Simulation summary

| Compound | System | Theory | Remark | log10 of the net rate per site in s⁻¹ at 150 °C, ignoring competing reactions | log10 of the net rate per site in s⁻¹ at 250 °C, ignoring competing reactions | log10 of the net rate per site in s⁻¹ at 350 °C, ignoring competing reactions |
|---|---|---|---|---|---|---|
| bare Cu(111) | reaction HfCp(NMe2)3 → C11H22HfN3* + H* (by C-H scission; HfCp(NMe2)3 = (cyclopentadienyl)tris(dimethylamido)hafnium) at a full inhibitor layer of butanethiol (bound by BuSH → C4H9S* + ½ H2; 6.1 per nm²), 1.48 nm² cell, gas at 10 Pa | transition-state theory on optB88-vdW//r2SCAN+rVV10 | not checked against measurements; a surface atom is drawn up, over an unknown barrier; from a constrained structure, not a true saddle; the final products' energy is unknown; with estimated vibrations | -42.4 | -34.8 | -29.6 |